First-principles data

DFT (PBEsol) predicts that a sheet of HfPtS4 [P2/m] (1 layer) has an ionisation energy of 5.98 eV.
DFT (PBEsol) predicts that the (001) facet of hafnium(IV) oxide [Pbca, orthorhombic] (15.1 Å thick) has an ionisation energy of 7.21 eV.